Computed values

We ran r2SCAN on orthorhombic PbB2S4 in Cccm, No. 66 and found that its E_above_hull is 17 meV atom⁻¹, its energy of cohesion is 4.41 eV per atom, its ρ is 4.37 g/cm3 and its ΔE_f with SOC is -0.513 eV per atom.

When cubic Sc3Se3S in I4132, No. 214 is calculated with r2SCAN, the incompressibility is 63 GPa.

When monoclinic C19H18O2 in P21, No. 4 is calculated with r2SCAN+rVV10, the number of electrons in occupied 2p states per C atom is 2.8, the occupied C 2p band center relative to the valence band maximum is -4.22 eV, the number of electrons in occupied 1s states per H atom is 0.7, the occupied H 1s band center relative to the valence band maximum is -5.07 eV, the number of electrons in occupied 2p states per O atom is 4.6 and the occupied O 2p band center relative to the valence band maximum is -3.25 eV.

When rhombohedral Rh3Te8 in R-3, No. 148 is calculated with r2SCAN+rVV10, the mean Bader charge on rhodium atoms is -0.19 e and the mean Bader charge on tellurium atoms is 0.07 e.

When orthorhombic Sn2Au8Pd in Immm, No. 71 is calculated with r2SCAN, the calculated SOC-corrected band gap is 0.00 eV.

When monoclinic Ga2ZnSc2 in C2/m, No. 12 is calculated with r2SCAN, the number of electrons in occupied 4p states per Ga atom is 2.9 and the Ga 4p-band center vs. E_F (occupied states) is -2.53 eV.

We ran r2SCAN+rVV10 on C14H15N5O4 in P-1 and found that its atomic volume is 9.2 Å³ per atom.

When Y2MgPt4Al3 in P-4m2 is calculated with r2SCAN, the reflectance dip wavelength is 440 nm and the dip reflectance is 34 %.